Calculated properties

## La2ReO5 (I4/m), (100) surface, 8.9 Å film
vdW-DF2 results
electron affinity χ: 2.12 eV

## copper(II) tetracyanidoborate (C2/m), 2D sheet, 1 layer
HSEsol results
highest spin magnetic moment among all atomic sites: 0.801 Bohr magnetons

## Fe$_4$NiPd$_2$Pt$_2$, (100) thin film, about 11 Å thick (on the ordered crystal's own axes), with Co for the outermost Pd
PBEsol results
density of states within about 0.2 eV of the Fermi energy: 0.891 states/eV per atom
DOS spin polarization near E$_F$: -58.62 %
highest spin magnetic moment among all atomic sites: 2.965 Bohr magnetons

## Al$_3$Au$_2$Hf$_2$IrZr (Amm2), Na at the Zr position, 1 in 4
HISS results
density of states within about 0.4 eV of the Fermi energy: 0.374 states/eV per atom

## InLu$_2$Ni$_2$ (P4/mbm), Mg at the In position, 1 in 6
r²SCAN+SOC results
density of states within about 0.4 eV of the Fermi energy: 0.654 states/eV per atom

## AlIn$_2$GaSe$_2$S$_2$ (Cm, No. 8)
PET-MAD-S 1.6+D3(BJ) (machine-learned potential) results
bulk modulus B$_0$: 29 GPa

## HgSe (P42/mnm), Li substituting for Hg, 1 in 16
PBEsol results
substitution energy E$_{sub}$: -0.81 eV

## O$_{11}$Ta$_2$W$_2$ (R$\bar{3}$m), Zr at the Ta position, 1 in 4
DD-r²SCANH results
calculated maximum bandgap in the neighbourhood of the Fermi energy: 4.085 eV
calculated energy gap between occupied and unoccupied states: 0.000 eV
M$_{tot}$ per cell: 1 Bohr magnetons
highest spin magnetic moment among all atomic sites: 0.347 Bohr magnetons

## 4H-cadmium dibromide
HSE06+D3 results
calculated E$_{gap}$: 4.08 eV
measured: CdBr2 (R-3m): band gap 4.5 eV

## AsAuTe (C2/m), (001) slab, 19.7 Å film
HSE06 results
remark: doubtful: it includes the strain energy of another functional's geometry
surface energy per unit area: 0.05 J m-2

## Al$_6$As$_5$Sb (Pmm2), neutral antisite Sb on the As sublattice (site 2 of 3), 72-atom cell, from the pure elements
r2SCAN results
energy of formation: 0.95 eV

## Al$_2$C$_4$Nb$_5$Ti (P$\bar{3}$m1)
r2SCAN results
cell parameter a: 3.106 Å
c lattice constant: 19.05 Å

## Pb$_2$S$_2$SnTe (P$\bar{3}$m1)
HSE06 results
calculated E$_g$^dir: 0.585 eV

## AgCsRbSb (P2$_1$/m)
vdW-DF3-opt1 results
calculated maximum bandgap in the neighbourhood of the Fermi energy: 1.133 eV
calculated energy gap between occupied and unoccupied states: 1.133 eV

## AlGaInO$_6$Sc (R3)
GW (G0W0@PBE) results
calculated E$_{gap}$: 4.74 eV

## AlCaPt$_2$Sc (I$\bar{4}$m2)
vdW-DF-cx results
density of states within about 0.4 eV of the Fermi energy: 0.565 states/eV per atom

## Pt$_4$S$_3$Se$_7$Ti (P3m1), I at the S position (site 1 of 3), 1 in 9
BEEF-vdW results
density of states within about 0.4 eV of the Fermi energy: 0.304 states/eV per atom

## Cu$_4$In$_2$ScTi (P4/mmm)
MS-B86bl results
density of states within about 0.4 eV of the Fermi energy: 0.335 states/eV per atom

## CrI$_3$Rb (C2/m), (100) slab, 13.6 Å film
HSE12 results
highest spin magnetic moment among all atomic sites: 3.839 Bohr magnetons

## magnesium germanium nitride (P2$_1$/c), (001) slab, 8.3 Å film
PBEsol results
electron affinity χ: 3.92 eV

## Ca2MgRh2 (P4/mbm), (100) surface, 10.4 Å film
TM results
WF: 3.04 eV

## ordered In$_{0.4}$Al$_{0.6}$P (C2)
MACE-MPA-0 (machine-learned potential) results
volume per atom: 22.9 Å³ per atom

## CsAgSe4 (P212121), (010) surface, 8.9 Å film
r2SCAN results
remark: doubtful: the cell's symmetry or starting geometry may have kept it from a lower structure
surface energy per unit area: 0.31 J m-2

## N$_3$YZr$_2$ (I4/mmm)
r2SCAN results
cell parameter a: 3.310 Å
c lattice constant: 14.02 Å

## GaInSrZn$_2$ (I4mm), (100) slab, 8.8 Å film
HSE06 results
calculated E$_{gap}$: 0.00 eV

## Al4P3As (Amm2)
r2SCAN results
calculated maximum bandgap in the neighbourhood of the Fermi energy: 1.701 eV
calculated energy gap between occupied and unoccupied states: 1.701 eV

## H2VSeO5 (P-1), S substituting for O (next to 1 Se and 2 V), 1 in 20
LDA results
remark: doubtful: it includes the strain energy of another functional's geometry
substitution energy E$_{sub}$: 2.99 eV

## InSc$_2$Se (R$\bar{3}$m), Sn at the In position, 1 in 7
LDA results
density of states within about 0.4 eV of the Fermi energy: 0.503 states/eV per atom

## Br$_3$SbSr$_3$ (Pm$\bar{3}$m), neutral antisite Sb on the Br sublattice, 28-atom cell
r²SCAN+D3(BJ) results
remark: doubtful: the moment doesn't fit the electron count, so bands are partly filled on this k-mesh
M$_{tot}$ per cell: 1.854 Bohr magnetons
highest spin magnetic moment among all atomic sites: 0.491 Bohr magnetons

## ScTi2Al4 (I4/mmm), W substituting for Ti, 1 in 8
HISS results
density of states within about 0.4 eV of the Fermi energy: 0.475 states/eV per atom

## Au$_2$MgSc$_2$ (P4/mbm), (100) slab, 7.6 Å film
r²SCAN+D3(BJ) results
WF: 3.72 eV

## W2Mo8Cr (C2/m)
MACE-MPA-0 (machine-learned potential) results
volume per atom: 15.4 Å³ per atom